Simulation summary

At the TASK level, cubic In₂Pt [Fm3̄m, #225] (remark: not checked against measurements) shows a resistivity–mean free path product, constant-λ approximation of 9.56 ×10⁻¹⁶ Ω m². At the LAK level, tetragonal Ni₂CaP₂ [I4/mmm, #139] (remark: not checked against measurements) shows a product of bulk resistivity and electron mean free path for current along a, with constant mean free path of 13.7 ×10⁻¹⁶ Ω m², a product of bulk resistivity and electron mean free path for current along c, with constant mean free path of 10.2 ×10⁻¹⁶ Ω m² and an orientation-averaged ρ₀λ figure of merit in the constant-mean-free-path approximation of 12.3 ×10⁻¹⁶ Ω m².